| compound | space group | theory | result |
|---|---|---|---|
| rhombohedral RbLiSb2O6 | R-3 | r2SCAN+rVV10 | cell volume per atom 14 Å³/atom |
| Li4SnS4 | I41/amd | r2SCAN | E_f -1.1 eV per atom |